crystal  system  functional  remark  cation–anion polar displacement along the film normal in cation plane 8 [Å]
W/o-HfO2/W stack in short circuit ((001)-oriented Pca2_1 film, (110)-oriented metal)  8 cation planes thick, bcc W strained to fit the film, abrupt single-domain model, polarization counted from cubic fluorite, with 1 O added for each outermost cation at its top interface, polarized toward the top interface, planes counted from the interface that the polarization points away from  r2SCAN+rVV10  not checked against measurements  0.27